First-principles data

Within GGA-PBE, vanadium dioxide (#62) is found to have a net magnetization of 0.3 Bohr magnetons per atom.
Within GGA-PBE, Gd2MgAu3 (#164) is found to have a net magnetization of 0.0 Bohr magnetons per atom.